DFT results

crystal & space group & case & method & remark & result \\
\hline
zirconium monosilicide & No. 63 & Si$_{\mathrm{i}}$ defect & PBEsol + defect scattering theory & not checked against measurements; may not be converged with the cell's size & Δρ$_{0}$,avg/c in the dilute limit 28.1 μΩ cm per at.% \\
dihafnium silicide & No. 140 & C$_{\mathrm{Si}}$ defect & r²SCAN + defect scattering theory & not checked against measurements & Δρ$_{0}$,avg/c in the dilute limit 6.96 μΩ cm per at.%; Δρ$_{0}$,a/c in the dilute limit 7.95 μΩ cm per at.%; out-of-plane (c-axis) residual resistivity per at.%, dilute limit 4.99 μΩ cm per at.% \\